compound, symmetry, method, remark, magnetic moment [μB/atom]
MnAs4O7, "P1, no. 1", r2SCAN+U, -, 0.00
alpha-TeO2, "P4_12_12, no. 92", DFT-r2SCAN, -, 0.00
LiTa3Os4, "R-3m, no. 166", DFT-r2SCAN, -, 0.00
NiFeHfTi2Mo17S39, "P1, no. 1", DFT-r2SCAN, the magnetic order is undecided, 0.08